Simulation summary

| Formula | Functional | Remark | low-frequency dielectric constant |
|---|---|---|---|
| Si₂₄.₁Zr₅.₉Ba₄.₉O₆₅ glass | r2SCAN | a learned potential made the glass | 7.914 |